LaBiAl2O6 (R3) by PBE+D3 -> me* 0.34 mₑ